Simulation summary

PBEsol gives Tl at the In position (Tl_In) in In2MnO8Te (#65) (25% Tl-doped) a net spin magnetization integrated over the cell of 6 μ_B and a largest local magnetic moment (spin contribution) of 2.506 μ_B. PBEsol gives Sn at the Ti position (Sn_Ti) in O5Ti2V (#15) (on 1 of 8 sublattice sites) (remark: doubtful: it relaxed to a cell whose proportions differ from the given one's by over 8%) a net spin magnetization integrated over the cell of 10.04 μ_B and a largest local magnetic moment (spin contribution) of 1.632 μ_B. r2SCAN+rVV10 gives a neutral Cs vacancy defect (v_Cs) in Cl6Cs2LiTl (#225) (30 atoms/cell) (remark: doubtful: the moment doesn't fit the electron count, so bands are partly filled on this k-mesh) a net spin magnetization integrated over the cell of 0.766 μ_B and a largest local magnetic moment (spin contribution) of 0.086 μ_B. r2SCAN+D3(BJ) predicts that Rh at the Zn position (Rh_Zn) in chalcopyrite P2SiZn (on 1 of 8 sublattice sites) (remark: doubtful) has a net spin magnetization integrated over the cell of 0.333 μ_B and a largest local magnetic moment (spin contribution) of 0.104 μ_B. LDA gives C at the O position (C_O) in O6Ru2Sr (#162) (5.56% C-doped) (remark: doubtful) a net spin magnetization integrated over the cell of 0.111 μ_B and a largest local magnetic moment (spin contribution) of 0.054 μ_B. r2SCAN gives a neutral Cd vacancy defect (v_Cd) (site 1 of 6) in Cd8S5SeTe2 (#25) (32 atoms/cell) (remark: doubtful: the moment doesn't fit the electron count, so bands are partly filled on this k-mesh) a net spin magnetization integrated over the cell of 0.728 μ_B and a largest local magnetic moment (spin contribution) of 0.179 μ_B. r2SCAN+rVV10 gives Ag substituting for Cu (next to 6 Cu and 6 Ni) in Ru2Ni3Cu2 (R3m) (25% Ag) (remark: doubtful) a net spin magnetization integrated over the cell of 4.149 μ_B. r2SCAN gives a neutral Al vacancy defect (v_Al) in AlAs2Na3 (#72) (48 atoms/cell) a net spin magnetization integrated over the cell of 3 μ_B and a largest local magnetic moment (spin contribution) of 0.337 μ_B.